Calculated properties

β-silicon carbide was studied in DFT (r2SCAN), where its on-site force constant of C (in any direction) equals 25.4 eV/Å².
Within transition-state theory on optB88-vdW//r²SCAN+rVV10, the reaction HfCl4 → HfCl3* + Cl* at a full inhibitor layer of diethyl disulfide (bound by Et2S2 → 2 C2H5S*; 2.7 per nm²), less one molecule per cell, on bare W(110) (1.48 nm² cell, gas at 10 Pa) (remark: not checked against measurements; from a constrained structure, not a true saddle; the inhibitors move aside, over an unknown barrier; the rate leaves out the wait in a deeper state, so may be far too fast; the top may be a constrained point on the way into the layer; with estimated vibrations) is found to have a log10 of the net rate per site in s⁻¹, ignoring competing reactions (150 °C) of 4.2, a log10 of the net rate per site in s⁻¹, ignoring competing reactions (250 °C) of 4.1 and a log10 of the net rate per site in s⁻¹, ignoring competing reactions (350 °C) of 3.3.